rev-vdW-DF2 run on otherwise H-covered Si0.5Ge0.5(001)-2×1, band of the symmetric Si-H stretch of SiH3 bonded to Si (2 modes per cell) at the reacting site after the step Si2H6(g) → SiH3* + SiH3* (at the two atoms of one dimer (bare Si and bare Si)), 2.5 nm² cell (remark: the product may have lower forms) finished: average length of the bonds undergoing the stretching vibration = 1.498 Å